Calculated properties

When Ge1 S1 Se1 (No. 49) is calculated with rVV10, the hole eff. mass (directional harmonic avg.) is 2.128 m₀ and the maximum zone-centre vibrational frequency of the computational cell is 405.5 1/cm.

When AlVO4 (Cmcm) is calculated with GAM, the hole eff. mass (directional harmonic avg.) is 1.973 m₀, the VRH shear modulus G is 70.07 GPa, the Young's modulus E in the Hill approximation is 174.3 GPa, the maximum zone-centre vibrational frequency of the computational cell is 935.5 1/cm, the ν_VRH is 0.244 and the speed of sound (longitudinal, polycrystalline) is 7.689 km s⁻¹.